Calculated properties

GGA-PBEsol gives ordered Ga0.75Al0.25P0.25Sb0.75 [Cm] a bulk modulus of 58 GPa.
HSE gives PtS [P42/m] (+0.75% equibiaxial strain in (001)) a computed energy band gap of 1.29 eV. In the lab, unstrained PtS (P42/mmc) shows an optical gap of 0.8 eV (300 K, direct).
SevenNet-l3i5 (machine-learned potential) predicts that SnPbGeCSi8 [P1] has a speed of sound (shear waves, polycrystal) of 2.485 km s⁻¹ and a θD from elastic constants of 300.2 K.
GGA-PBEsol predicts that Ba3Sr3As2PBr3 [Cm] (+2.4% equibiaxial strain in (010)) has a computed direct gap Eg,dir of 1.209 eV.
GGA-PBEsol predicts that Al4P2AsSb [R3m] has a C33 of 142.7 GPa, a C44 of 32.87 GPa, a Voigt-Reuss-Hill Poisson ratio ν_VRH of 0.274, a HV (empirical estimate) of 5.788 GPa, an aggregate compressional wave velocity VP of 6.113 km s⁻¹ and a speed of sound (shear waves, polycrystal) of 3.412 km s⁻¹.
r²SCAN gives YTaAl4 [F-43m] (constrained to the ScTaAl4 lattice) a density of states within about 0.2 eV of the Fermi energy of 0.267 states/eV per atom.
LDA predicts that HfTiN2S [I4mm] has an average volume per atom of 17.6 Å^3/atom.
r²SCAN gives CdZn2SeTe2 [P2] (uniaxially strained by +2.4% along [010], zero transverse strain) a lowest zone-center optical phonon frequency (negative if imaginary) of 29.38 cm-1.